intermetallic ZrAg (R$\bar{3}$m) / TPSS / density of states within about 0.2 eV of the Fermi level 1.063 states/eV per atom / mean Fermi velocity 3.960 10⁵ m/s
intermetallic Fe$_{4}$PtNi$_{3}$ (C2/m) / DFT-PBEsol / density of states within about 0.2 eV of the Fermi level 0.617 states/eV per atom / spin polarisation near the Fermi level -39.69 % / largest spin moment on one atom 2.623 μB
manganese nickel mercury silicide (Mn$_{2}$Ni$_{4}$HgSi) (R$\bar{3}$m) / DFT-PBEsol / density of states within about 0.2 eV of the Fermi level 0.625 states/eV per atom / spin polarisation near the Fermi level -16.37 % / largest spin moment on one atom 3.221 μB
copper gallium selenide (P3m1) / WC / density of states within about 0.2 eV of the Fermi level 0.144 states/eV per atom
intermetallic PtNiAl$_{3}$ (P3m1) / optB88-vdW / density of states within about 0.2 eV of the Fermi level 0.208 states/eV per atom
indium monotelluride (Fm$\bar{3}$m), at 4 GPa / DFT-PBEsol / density of states within about 0.2 eV of the Fermi level 0.408 states/eV per atom
strontium iron niobate (P4/mmm) / DFT-PBEsol / density of states within about 0.2 eV of the Fermi level 0.284 states/eV per atom / spin polarisation near the Fermi level -41.24 % / largest spin moment on one atom 2.864 μB
intermetallic TaFe$_{2}$ (Fd$\bar{3}$m) / DFT-PBE / density of states within about 0.2 eV of the Fermi level 1.298 states/eV per atom / spin polarisation near the Fermi level -16.58 % / largest spin moment on one atom 1.315 μB
beta-nickel diarsenide / DFT (LDA) / density of states within about 0.2 eV of the Fermi level 0.399 states/eV per atom
CdTiH3F3 (Pmmm) / DFT-PBEsol / density of states within about 0.2 eV of the Fermi level 0.125 states/eV per atom / spin polarisation near the Fermi level 61.26 % / largest spin moment on one atom 0.325 μB
FeO$_{2}$SSr (P4/mmm) / DFT-PBE / density of states within about 0.2 eV of the Fermi level 0.313 states/eV per atom / spin polarisation near the Fermi level -37.74 % / largest spin moment on one atom 2.668 μB
Hf3P2S3 (P-62m), +1% biaxial strain in the (0001) plane, other dimensions held / DFT-PBEsol / density of states within about 0.2 eV of the Fermi level 0.143 states/eV per atom